Calculated properties

r2SCAN predicts that La8As2PNS3 (space group C2/m) has an electronic density of states near the Fermi level (within about 0.4 eV) of 0.606 states/eV per atom and a mixing enthalpy with respect to R-3m La8P3NS3 and R-3m La8As3NS3 of 1.421 meV per atom.

r2SCAN+D3(BJ)-ATM gives a Pd-on-Au substitution in NiAs-type SnAu (1 out of 16) an electronic density of states near the Fermi level (within about 0.4 eV) of 0.321 states/eV per atom.

AM05 predicts that MgBa3O (space group Pm-3m) has an electronic density of states near the Fermi level (within about 0.4 eV) of 0.938 states/eV per atom.

BEEF-vdW gives a neutral Hf vacancy in Mg5HfAg4 (space group P4/mmm) (40-atom cell) an electronic density of states near the Fermi level (within about 0.4 eV) of 0.443 states/eV per atom.

HISS gives a neutral C interstitial defect in SnRh4Mg2Ge (space group P4/mmm) (supercell size: 32 atoms) an electronic density of states near the Fermi level (within about 0.4 eV) of 0.349 states/eV per atom.

r2SCAN+SOC gives a Ga-on-Al substitution (12-fold site) in Al4CuPdY2 (space group Amm2) (1 out of 16) an electronic density of states near the Fermi level (within about 0.4 eV) of 0.304 states/eV per atom.

HSEsol gives TaPd9Zn2 (space group P4/mmm) an electronic density of states near the Fermi level (within about 0.4 eV) of 0.498 states/eV per atom.

r2SCAN gives Eu substituting for Sr in SrCuAl2 (space group R-3m) (1 in 8) an electronic density of states near the Fermi level (within about 0.4 eV) of 0.555 states/eV per atom, a degree of spin polarisation around EF of 14.26 %, a cell spin magnetic moment of 11.55 Bohr magnetons and a max. atomic spin moment ms of 7.086 Bohr magnetons.